Simulation summary

With PBE+D3(BJ), we obtain for the niobium tungsten sulfide NbWS$_{4}$ (Pm) a formation enthalpy of -1.06 eV/atom.

With PBEsol, we obtain for Lu3YO6 (Pm) (remark: doubtful) a formation enthalpy of -3.56 eV/atom.